First-principles data

orthorhombic Ge2 Y1 Zr1 in #63 | r²SCAN+rVV10 | formation energy from the elements: -0.88 eV per atom
monoclinic Ca2 N3 V1 in #15 | r2SCAN | formation energy from the elements: -1.41 eV per atom